DFT results

| crystal | case | method | remark | result |
|---|---|---|---|---|
| Sn-doped GaP (F-43m, 7.7×10²⁰ cm⁻³, 3.12% of Ga sites substituted) | periodic neutral impurities, r2SCAN lattice of the undoped host, spin-orbit coupling neglected | r2SCAN meta-GGA | the same calculation in HSE06 missed its lab check | calculated host band gap change from the same number of free electrons alone (jellium countercharge, no dopant atoms) -0.009 eV |
| cubic BN (F-43m) doped with Ge on 3.12% of the B sites (2.7×10²¹ cm⁻³) | periodic neutral impurities, r2SCAN lattice of the undoped host, spin-orbit coupling neglected | HSE06 on r2SCAN geometries | this method missed its lab check | calculated host band gap change from the same number of free electrons alone (jellium countercharge, no dopant atoms) -0.117 eV; optical effective mass of the undoped host with the same number of electrons added in a jellium background 0.420 m_e; Drude plasma frequency of the pristine host with the same electron concentration and a uniform compensating background 2.95 eV |
| MgZnO2:Si (space group Pmc2₁) with Si substituting 6.25% of Zn, [Si_Zn] = 1.3×10²¹ cm⁻³ | ordered alloy phase, periodic dopants in the neutral charge state, undoped r2SCAN lattice vectors, spin-orbit effects omitted | LAK on r2SCAN geometries | the same calculation in HSE06 missed its lab check | calculated host band gap change from the same number of free electrons alone (jellium countercharge, no dopant atoms) -0.028 eV; optical band gap widening (undoped host, same electron concentration, jellium background) 1.556 eV; optical effective mass of the undoped host with the same number of electrons added in a jellium background 0.595 m_e; Drude plasma frequency of the pristine host with the same electron concentration and a uniform compensating background 2.48 eV |